When the Ga3As2Sb (100) surface [Imm2, #44] (slab thickness = 6.2 Å) is calculated with HSE06@PBE, the calculated bandgap energy is 0.66 eV.